Formula & System & Functional & Remark & Result \\
\hline
amorphous HfO$_2$ network & reaction Hf-O + H2O → Hf-OH + H-O of one molecule with one Hf-O bond, at the barrier top, for one 2.08 Å bond chosen for a low TS, joining the attacked Hf (6 O neighbours) and the leaving O (3 Hf neighbours, at 106° and 147° to the bond) & r2SCAN+rVV10 & a learned potential made the glass; other bonds change too; the attacked bond doesn't fully break & q$_{Bader}$(attacked Hf) 2.66 e; q$_{Bader}$(leaving O) -1.34 e; q$_{Bader}$(O of the molecule) -1.32 e; QTAIM charge of the transferred H atom 0.64 e \\
amorphous Hf$_2$Si$_2$O$_5$N$_2$ network & reaction Hf-O + H2O → Hf-OH + H-O of one molecule with one Hf-O bond, at one 2.36 Å bond picked as typical, with the attacked Hf bonded to 6 O and 1 N, and the leaving O to 3 Hf at angles of 91° and 124° to the bond, before the molecule comes & r2SCAN+rVV10 & a learned potential made the glass & q$_{Bader}$(attacked Hf) 2.60 e; q$_{Bader}$(leaving O) -1.27 e \\
amorphous HfSiO$_4$ network & reaction Hf-O + H2O → Hf-OH + H-O of one molecule with one Hf-O bond, at one 2.1 Å bond picked for a low transition state, with the attacked Hf bonded to 5 O, and the leaving O to 3 Hf at angles of 97° and 108° to the bond, before the molecule comes & r2SCAN+rVV10 & a learned potential made the glass & q$_{Bader}$(attacked Hf) 2.61 e; q$_{Bader}$(leaving O) -1.28 e \\